Within harmonic transition-state theory on RPBE//rev-vdW-DF2, the reaction BH2Cl* → BHCl* + H* on Mo(321) (remark: further bonds break past the saddle) is found to have a log10 of the forward rate coefficient in s⁻¹ at 200 °C of 10.6, a log10 of the forward rate coefficient in s⁻¹ at 300 °C of 11.1, a log10 of the forward rate coefficient in s⁻¹ at 400 °C of 11.5, a log10 of the backward rate constant in site⁻¹ s⁻¹ at 300 °C and unit coverages of 8.3 and a log10 of the reaction probability per gas-surface collision at 300 °C of 0.0.

Within harmonic transition-state theory on r2SCAN+rVV10//rev-vdW-DF2, the reaction Ru(dmpd)* + H* → Ru* + Hdmpd* on Ru(10-15) (Hdmpd: 2,4-dimethyl-1,3-pentadiene, dmpd: 2,4-dimethylpentadienyl) (remark: the same calculation in rev-vdW-DF2 missed its lab check on barriers; the saddle is only one stage's, and another may be higher; DFT didn't follow the whole path) is found to have a log10 of the forward rate constant in s⁻¹ at 200 °C, per site at unit coverages of -2.6, a log10 of the forward rate constant in s⁻¹ at 300 °C, per site at unit coverages of 0.1, a log10 of the forward rate constant in s⁻¹ at 400 °C, per site at unit coverages of 1.9 and a log10 of the backward rate constant in site⁻¹ s⁻¹ at 300 °C and unit coverages of 4.7.